Calculated properties

Mg3CdPb2O8 (space group R-3m) | LDA | crystal density 7.040 g/cm3 | mean nearest-neighbor separation 2.078 Å | a 6.248 Å | c-axis length 15.23 Å | average distance between Cd and its 6 nearest neighbours 2.221 Å | average distance between Mg and its 6 nearest neighbours 2.083 Å
rhombohedral AlInCTe (space group #160), neutral tellurium vacancy, 28-atom cell, from the pure elements | PBEsol (remark: doubtful) | energy of formation -1.03 eV
tetragonal WTiO4 (space group #113), (100) facet, 9.6 Å film | PBE | mean nearest-neighbor separation 1.899 Å | distance between the top and bottom atomic planes of the slab 9.575 Å | minimum nearest-neighbour distance 1.831 Å
MoSi (space group P213), Ga substituting for Si, 25% Ga | r²SCAN (remark: doubtful: the average over energy may be far from the value at the Fermi level itself, and can even change the other way) | density of states within about 0.4 eV of the Fermi energy 0.526 states/eV per atom
CdHg4S5 (space group F222) | HSE06 | calculated energy band gap 0.63 eV
rhombohedral Zn2PI (space group #160), freestanding sheet, 2 layers | HSE06+D3(BJ) | calculated energy band gap 1.91 eV
tetragonal AlNiCoTi (space group #99) | PET-OMat-S (machine-learned potential) | frequency of the lowest Γ-point optical mode (negative values denote imaginary frequencies) 157.3 cm-1
Ga2Al3As4Sb (space group Cm), Sn substituting for Al (next to 3 As and 1 Sb), 1 in 9 | RPBE | calculated maximum bandgap in the neighbourhood of the Fermi energy 0.330 eV | calculated highest occupied to lowest unoccupied eigenvalue gap 0.000 eV
trigonal ordered W0.25Mo0.75Se0.75Te1.25 (space group #156), neutral selenium vacancy (site 3 of 3), 36-atom cell, from the pure elements | r²SCAN+rVV10 (remark: doubtful: it includes the strain energy of another functional's geometry) | energy of formation 3.32 eV
monoclinic ordered In0.25Al1.75NP (space group #8), germanium atom occupying an aluminum lattice site (site 7 of 7), 14.3% Ge | PBEsol | calculated highest occupied to lowest unoccupied eigenvalue gap 0.000 eV
rhombohedral InSbSTe2 (space group #160), bromine atom occupying a tellurium lattice site (next to 3 Sb), 1 in 14 | SevenNet-l3i5 (machine-learned potential) (remark: doubtful: it includes the strain energy of another functional's geometry) | substitution energy -1.33 eV
YLaO3, (010) slab, about 8 Å thick (on the ordered crystal's own axes), with Sc for the outermost La | LDA | VBM depth below vacuum 5.22 eV